[r2SCAN] Ta5S8 (space group P6_3/mmc), (10-10) surface plane, outermost layer a half layer of Ta, subsurface 2 S: local magnetic moment of the topmost Ta atoms = 0.12 Bohr magnetons